Relaxed structures from a DFT study of the reaction H2S → SH* + H* (dissociative adsorption) on bare Ge(100), with buckled dimers (p(2×2))

They can include metastable forms and reference structures, such as a clean host or a free molecule. Learned potentials proposed many of the starting structures, and made any amorphous part.

A slab (Ge56H18S), relaxed in r2SCAN+rVV10 with the first 32 atoms held:
75
Lattice="11.3135 0 0 0 11.3135 0 0 0 25" pbc="T T F"
H 3.683 0.842 6.007
H 9.322 0.855 6
H 4.815 1.974 6.007
H 10.459 1.992 6
H 0.855 3.665 6
H 6.498 3.683 6.007
H 1.992 4.802 6
H 7.63 4.815 6.007
H 3.665 6.511 6
H 9.34 6.498 6.007
H 4.802 7.649 6
H 10.472 7.63 6.007
H 0.842 9.34 6.007
H 6.511 9.322 6
H 1.974 10.472 6.007
H 7.649 10.459 6
Ge 2.828 0 6.938
Ge 8.485 0 6.938
Ge 0 2.828 6.938
Ge 5.657 2.828 6.938
Ge 2.828 5.657 6.938
Ge 8.485 5.657 6.938
Ge 0 8.485 6.938
Ge 5.657 8.485 6.938
Ge 1.414 1.414 8.352
Ge 7.071 1.414 8.352
Ge 4.243 4.243 8.352
Ge 9.899 4.243 8.352
Ge 1.414 7.071 8.352
Ge 7.071 7.071 8.352
Ge 4.243 9.899 8.352
Ge 9.899 9.899 8.352
Ge 11.303 0.017 9.754
Ge 8.527 2.786 9.763
Ge 2.786 2.868 9.759
Ge 0.009 5.647 9.76
Ge 5.65 5.664 9.759
Ge 2.873 8.442 9.761
Ge 8.44 8.527 9.759
Ge 5.668 11.301 9.761
Ge 4.224 1.433 11.082
Ge 7.094 4.227 11.085
Ge 9.873 7.09 11.078
Ge 1.433 9.891 11.068
Ge 9.917 1.389 11.266
Ge 1.394 4.257 11.259
Ge 4.273 7.052 11.262
Ge 7.051 9.917 11.267
Ge 0.006 8.495 12.432
Ge 5.66 2.824 12.466
Ge 8.499 5.639 12.471
Ge 2.839 11.302 12.468
Ge 0.002 2.821 12.722
Ge 2.837 5.652 12.704
Ge 5.677 8.47 12.735
Ge 8.492 11.298 12.73
Ge 9.746 4.214 14.041
Ge 1.422 7.233 13.969
Ge 1.568 1.429 14.055
Ge 7.1 1.56 14.061
Ge 4.221 4.094 14.054
Ge 7.258 7.092 14.076
Ge 9.872 9.714 14.06
Ge 4.096 9.855 14.071
Ge 6.371 4.953 14.834
Ge 0.696 10.596 14.828
Ge 4.96 0.69 14.871
Ge 10.71 6.276 14.989
Ge 2.364 8.885 15.623
Ge 3.26 2.395 15.654
Ge 8.054 3.266 15.658
Ge 8.954 8.027 15.714
H 1.287 4.706 16.746
S 0.376 5.585 17.226
H 1.267 6.611 17.211

A slab (Ge56H18S), relaxed in r2SCAN+rVV10 with the first 32 atoms held:
75
Lattice="11.3135 0 0 0 11.3135 0 0 0 25" pbc="T T F"
H 3.683 0.842 6.007
H 9.322 0.855 6
H 4.815 1.974 6.007
H 10.459 1.992 6
H 0.855 3.665 6
H 6.498 3.683 6.007
H 1.992 4.802 6
H 7.63 4.815 6.007
H 3.665 6.511 6
H 9.34 6.498 6.007
H 4.802 7.649 6
H 10.472 7.63 6.007
H 0.842 9.34 6.007
H 6.511 9.322 6
H 1.974 10.472 6.007
H 7.649 10.459 6
Ge 2.828 0 6.938
Ge 8.485 0 6.938
Ge 0 2.828 6.938
Ge 5.657 2.828 6.938
Ge 2.828 5.657 6.938
Ge 8.485 5.657 6.938
Ge 0 8.485 6.938
Ge 5.657 8.485 6.938
Ge 1.414 1.414 8.352
Ge 7.071 1.414 8.352
Ge 4.243 4.243 8.352
Ge 9.899 4.243 8.352
Ge 1.414 7.071 8.352
Ge 7.071 7.071 8.352
Ge 4.243 9.899 8.352
Ge 9.899 9.899 8.352
Ge 11.303 0.009 9.762
Ge 8.527 2.782 9.759
Ge 2.786 2.872 9.762
Ge 0.018 5.647 9.754
Ge 5.647 5.666 9.76
Ge 2.868 8.442 9.761
Ge 8.442 8.53 9.759
Ge 5.662 11.308 9.759
Ge 4.227 1.44 11.087
Ge 7.089 4.216 11.077
Ge 9.891 7.092 11.066
Ge 1.433 9.879 11.086
Ge 9.918 1.392 11.265
Ge 1.394 4.264 11.264
Ge 4.257 7.049 11.261
Ge 7.047 9.926 11.257
Ge 8.496 5.662 12.43
Ge 2.826 0.004 12.468
Ge 5.637 2.849 12.475
Ge 11.3 8.493 12.473
Ge 8.466 0.013 12.725
Ge 11.305 2.836 12.72
Ge 2.822 5.66 12.729
Ge 5.649 8.493 12.707
Ge 9.726 4.214 14.048
Ge 7.232 7.077 13.969
Ge 1.556 1.445 14.058
Ge 7.092 1.589 14.063
Ge 4.214 4.093 14.057
Ge 1.434 7.23 14.062
Ge 9.848 9.757 14.071
Ge 4.088 9.873 14.061
Ge 4.953 0.708 14.831
Ge 10.605 6.348 14.827
Ge 0.684 10.62 14.857
Ge 6.292 5.039 14.989
Ge 8.89 8.013 15.617
Ge 3.265 2.391 15.66
Ge 8.038 3.285 15.682
Ge 2.382 8.929 15.668
H 6.876 6.864 17.175
S 5.799 6.032 17.273
H 6.494 5.116 17.978

A slab (Ge56H18S), relaxed in r2SCAN+rVV10 with the first 32 atoms held:
75
Lattice="11.3135 0 0 0 11.3135 0 0 0 25" pbc="T T F"
H 3.683 0.842 6.007
H 9.322 0.855 6
H 4.815 1.974 6.007
H 10.459 1.992 6
H 0.855 3.665 6
H 6.498 3.683 6.007
H 1.992 4.802 6
H 7.63 4.815 6.007
H 3.665 6.511 6
H 9.34 6.498 6.007
H 4.802 7.649 6
H 10.472 7.63 6.007
H 0.842 9.34 6.007
H 6.511 9.322 6
H 1.974 10.472 6.007
H 7.649 10.459 6
Ge 2.828 0 6.938
Ge 8.485 0 6.938
Ge 0 2.828 6.938
Ge 5.657 2.828 6.938
Ge 2.828 5.657 6.938
Ge 8.485 5.657 6.938
Ge 0 8.485 6.938
Ge 5.657 8.485 6.938
Ge 1.414 1.414 8.352
Ge 7.071 1.414 8.352
Ge 4.243 4.243 8.352
Ge 9.899 4.243 8.352
Ge 1.414 7.071 8.352
Ge 7.071 7.071 8.352
Ge 4.243 9.899 8.352
Ge 9.899 9.899 8.352
Ge 8.454 8.514 9.75
Ge 11.288 0.034 9.761
Ge 8.524 2.795 9.762
Ge 2.794 2.857 9.764
Ge 0.025 5.627 9.763
Ge 5.645 5.667 9.76
Ge 2.847 8.46 9.757
Ge 5.67 11.306 9.764
Ge 4.222 1.417 11.102
Ge 7.087 4.232 11.091
Ge 9.879 7.067 11.067
Ge 1.416 9.908 11.078
Ge 4.237 7.052 11.24
Ge 7.084 9.923 11.244
Ge 9.925 1.433 11.282
Ge 1.395 4.22 11.278
Ge 11.293 8.483 12.427
Ge 2.79 0.023 12.485
Ge 5.662 2.824 12.482
Ge 8.549 5.6 12.474
Ge 8.499 0 12.718
Ge 2.832 5.649 12.705
Ge 5.663 8.484 12.658
Ge 0.02 2.815 12.8
Ge 7.132 7.028 14.028
Ge 1.241 7.061 13.96
Ge 4.205 9.942 14.03
Ge 1.493 1.297 14.117
Ge 7.137 1.576 14.073
Ge 4.197 4.086 14.078
Ge 9.842 4.315 14.119
Ge 10.095 9.968 14.054
Ge 6.387 4.858 14.849
Ge 9.304 7.794 14.829
Ge 4.966 0.789 14.867
Ge 2.1 9.126 15.006
Ge 3.204 2.379 15.635
Ge 10.928 6.059 15.59
Ge 8.135 3.262 15.655
Ge 0.431 10.939 15.691
H 3.433 7.128 16.837
H 1.524 7.312 17.183
S 2.631 8.11 17.293

A slab (Ge56H18S), relaxed in r2SCAN+rVV10 with the first 32 atoms held:
75
Lattice="11.3135 0 0 0 11.3135 0 0 0 25" pbc="T T F"
H 3.683 0.842 6.007
H 9.322 0.855 6
H 4.815 1.974 6.007
H 10.459 1.992 6
H 0.855 3.665 6
H 6.498 3.683 6.007
H 1.992 4.802 6
H 7.63 4.815 6.007
H 3.665 6.511 6
H 9.34 6.498 6.007
H 4.802 7.648 6
H 10.472 7.63 6.007
H 0.842 9.34 6.007
H 6.511 9.322 6
H 1.974 10.472 6.007
H 7.648 10.459 6
Ge 2.828 0 6.938
Ge 8.485 0 6.938
Ge 0 2.828 6.938
Ge 5.657 2.828 6.938
Ge 2.828 5.657 6.938
Ge 8.485 5.657 6.938
Ge 0 8.485 6.938
Ge 5.657 8.485 6.938
Ge 1.414 1.414 8.352
Ge 7.071 1.414 8.352
Ge 4.243 4.243 8.352
Ge 9.899 4.243 8.352
Ge 1.414 7.071 8.352
Ge 7.071 7.071 8.352
Ge 4.243 9.899 8.352
Ge 9.899 9.899 8.352
Ge 11.301 0.01 9.761
Ge 8.527 2.783 9.758
Ge 2.786 2.871 9.762
Ge 0.017 5.646 9.754
Ge 5.647 5.665 9.76
Ge 2.868 8.442 9.759
Ge 8.442 8.53 9.76
Ge 5.665 11.306 9.758
Ge 4.225 1.435 11.083
Ge 7.089 4.215 11.078
Ge 9.889 7.09 11.068
Ge 1.432 9.879 11.081
Ge 9.918 1.394 11.266
Ge 1.39 4.26 11.265
Ge 4.258 7.051 11.259
Ge 7.052 9.93 11.261
Ge 8.493 5.663 12.433
Ge 2.823 0.002 12.463
Ge 5.639 2.839 12.47
Ge 11.302 8.493 12.469
Ge 8.471 0.019 12.734
Ge 11.299 2.836 12.729
Ge 2.822 5.658 12.72
Ge 5.652 8.494 12.705
Ge 4.215 4.088 14.038
Ge 7.233 7.081 13.972
Ge 1.561 1.444 14.059
Ge 7.096 1.602 14.075
Ge 9.717 4.218 14.058
Ge 1.434 7.226 14.055
Ge 9.855 9.753 14.071
Ge 4.095 9.881 14.051
Ge 4.957 0.717 14.832
Ge 10.601 6.354 14.827
Ge 0.691 10.617 14.867
Ge 6.277 5.051 14.985
Ge 8.888 8.022 15.626
Ge 3.267 2.398 15.656
Ge 8.03 3.299 15.712
Ge 2.398 8.921 15.653
H 4.7 6.93 16.756
S 5.572 6.008 17.23
H 6.599 6.896 17.241

A slab (Ge56H18S), relaxed in r2SCAN+rVV10 with the first 32 atoms held:
75
Lattice="11.3135 0 0 0 11.3135 0 0 0 25" pbc="T T F"
H 3.683 0.842 6.007
H 9.322 0.855 6
H 4.815 1.974 6.007
H 10.459 1.992 6
H 0.855 3.665 6
H 6.498 3.683 6.007
H 1.992 4.802 6
H 7.63 4.815 6.007
H 3.665 6.511 6
H 9.34 6.498 6.007
H 4.802 7.649 6
H 10.472 7.63 6.007
H 0.842 9.34 6.007
H 6.511 9.322 6
H 1.974 10.472 6.007
H 7.649 10.459 6
Ge 2.828 0 6.938
Ge 8.485 0 6.938
Ge 0 2.828 6.938
Ge 5.657 2.828 6.938
Ge 2.828 5.657 6.938
Ge 8.485 5.657 6.938
Ge 0 8.485 6.938
Ge 5.657 8.485 6.938
Ge 1.414 1.414 8.352
Ge 7.071 1.414 8.352
Ge 4.243 4.243 8.352
Ge 9.899 4.243 8.352
Ge 1.414 7.071 8.352
Ge 7.071 7.071 8.352
Ge 4.243 9.899 8.352
Ge 9.899 9.899 8.352
Ge 11.306 0.011 9.756
Ge 8.525 2.788 9.759
Ge 2.785 2.873 9.762
Ge 0.015 5.642 9.76
Ge 5.644 5.665 9.756
Ge 2.869 8.445 9.759
Ge 8.449 8.522 9.758
Ge 5.663 11.308 9.766
Ge 4.217 1.441 11.094
Ge 7.087 4.226 11.077
Ge 9.885 7.087 11.078
Ge 1.431 9.882 11.079
Ge 9.926 1.398 11.255
Ge 1.398 4.259 11.272
Ge 4.257 7.044 11.256
Ge 7.057 9.914 11.255
Ge 8.507 5.627 12.444
Ge 0.032 8.462 12.449
Ge 5.667 2.83 12.48
Ge 2.828 11.305 12.478
Ge 8.484 0.007 12.706
Ge 11.306 2.825 12.728
Ge 2.829 5.665 12.731
Ge 5.649 8.488 12.704
Ge 9.745 4.235 14.03
Ge 7.162 7.019 14.003
Ge 1.419 7.223 14.042
Ge 9.952 9.808 14.006
Ge 1.572 1.454 14.073
Ge 7.108 1.557 14.071
Ge 4.199 4.083 14.073
Ge 4.098 9.861 14.069
Ge 4.961 0.694 14.848
Ge 6.356 4.886 14.866
Ge 0.774 10.608 14.869
Ge 10.864 6.101 15.177
Ge 9.089 7.879 15.262
Ge 3.269 2.386 15.688
Ge 8.094 3.246 15.668
Ge 2.416 8.872 15.676
H 8.703 8.264 16.699
S 0.199 5.566 17.26
H 10.474 4.737 17.477

A slab (Ge56H18S), relaxed in r2SCAN+rVV10 with the first 32 atoms held:
75
Lattice="11.3135 0 0 0 11.3135 0 0 0 25" pbc="T T F"
H 3.683 0.842 6.007
H 9.322 0.855 6
H 4.815 1.974 6.007
H 10.459 1.992 6
H 0.855 3.665 6
H 6.498 3.683 6.007
H 1.992 4.802 6
H 7.63 4.815 6.007
H 3.665 6.511 6
H 9.34 6.498 6.007
H 4.802 7.649 6
H 10.472 7.63 6.007
H 0.842 9.34 6.007
H 6.511 9.322 6
H 1.974 10.472 6.007
H 7.649 10.459 6
Ge 2.828 0 6.938
Ge 8.485 0 6.938
Ge 0 2.828 6.938
Ge 5.657 2.828 6.938
Ge 2.828 5.657 6.938
Ge 8.485 5.657 6.938
Ge 0 8.485 6.938
Ge 5.657 8.485 6.938
Ge 1.414 1.414 8.352
Ge 7.071 1.414 8.352
Ge 4.243 4.243 8.352
Ge 9.899 4.243 8.352
Ge 1.414 7.071 8.352
Ge 7.071 7.071 8.352
Ge 4.243 9.899 8.352
Ge 9.899 9.899 8.352
Ge 11.31 0.004 9.764
Ge 8.521 2.793 9.758
Ge 2.789 2.867 9.757
Ge 0.013 5.647 9.759
Ge 5.643 5.672 9.76
Ge 2.873 8.44 9.764
Ge 8.447 8.522 9.758
Ge 5.667 11.3 9.758
Ge 4.225 1.43 11.077
Ge 7.086 4.229 11.081
Ge 9.882 7.085 11.081
Ge 1.441 9.874 11.094
Ge 9.916 1.4 11.251
Ge 1.407 4.269 11.256
Ge 4.261 7.053 11.274
Ge 7.044 9.905 11.256
Ge 5.616 2.859 12.443
Ge 2.831 0.008 12.477
Ge 8.459 5.69 12.453
Ge 11.304 8.486 12.477
Ge 0.016 2.82 12.699
Ge 2.836 5.644 12.736
Ge 5.669 8.477 12.739
Ge 8.494 11.299 12.695
Ge 7.004 1.487 13.975
Ge 9.827 4.296 13.998
Ge 1.565 1.45 14.07
Ge 4.252 4.096 14.06
Ge 7.215 7.057 14.06
Ge 1.456 7.229 14.065
Ge 9.862 9.753 14.073
Ge 4.085 9.858 14.069
Ge 0.689 10.625 14.849
Ge 4.879 0.702 14.871
Ge 10.615 6.431 14.864
Ge 7.881 3.408 15.227
Ge 6.12 5.19 15.225
Ge 3.242 2.44 15.677
Ge 8.877 8.065 15.672
Ge 2.379 8.932 15.676
H 5.825 5.486 16.707
S 8.404 2.59 17.252
H 8.785 3.772 17.77

A slab (Ge56H18S), relaxed in r2SCAN+rVV10 with the first 32 atoms held:
75
Lattice="11.3135 0 0 0 11.3135 0 0 0 25" pbc="T T F"
H 3.683 0.842 6.007
H 9.322 0.855 6
H 4.815 1.974 6.007
H 10.459 1.992 6
H 0.855 3.665 6
H 6.498 3.683 6.007
H 1.992 4.802 6
H 7.63 4.815 6.007
H 3.665 6.511 6
H 9.34 6.498 6.007
H 4.802 7.648 6
H 10.472 7.63 6.007
H 0.842 9.34 6.007
H 6.511 9.322 6
H 1.974 10.472 6.007
H 7.648 10.459 6
Ge 2.828 0 6.938
Ge 8.485 0 6.938
Ge 0 2.828 6.938
Ge 5.657 2.828 6.938
Ge 2.828 5.657 6.938
Ge 8.485 5.657 6.938
Ge 0 8.485 6.938
Ge 5.657 8.485 6.938
Ge 1.414 1.414 8.352
Ge 7.071 1.414 8.352
Ge 4.243 4.243 8.352
Ge 9.899 4.243 8.352
Ge 1.414 7.071 8.352
Ge 7.071 7.071 8.352
Ge 4.243 9.899 8.352
Ge 9.899 9.899 8.352
Ge 11.305 0.013 9.755
Ge 8.525 2.788 9.759
Ge 2.784 2.873 9.762
Ge 0.015 5.642 9.76
Ge 5.646 5.664 9.756
Ge 2.869 8.445 9.758
Ge 8.448 8.522 9.757
Ge 5.662 11.308 9.765
Ge 4.215 1.439 11.093
Ge 7.088 4.225 11.079
Ge 9.883 7.085 11.077
Ge 1.43 9.883 11.075
Ge 9.926 1.401 11.256
Ge 1.397 4.259 11.272
Ge 4.257 7.044 11.254
Ge 7.056 9.914 11.255
Ge 8.509 5.625 12.447
Ge 0.029 8.464 12.442
Ge 5.664 2.827 12.479
Ge 2.826 11.303 12.477
Ge 8.483 0.009 12.703
Ge 11.305 2.829 12.732
Ge 2.83 5.665 12.728
Ge 5.649 8.487 12.704
Ge 9.749 4.242 14.042
Ge 7.161 7.017 14.002
Ge 1.421 7.228 14.03
Ge 9.95 9.808 14.001
Ge 1.573 1.455 14.071
Ge 7.111 1.56 14.07
Ge 4.199 4.083 14.072
Ge 4.099 9.864 14.067
Ge 4.967 0.696 14.848
Ge 6.359 4.881 14.865
Ge 0.77 10.612 14.865
Ge 10.867 6.112 15.179
Ge 9.085 7.885 15.26
Ge 3.271 2.384 15.687
Ge 8.098 3.244 15.675
Ge 2.411 8.878 15.664
H 8.691 8.282 16.692
S 0.093 5.465 17.262
H 0.906 6.515 17.485
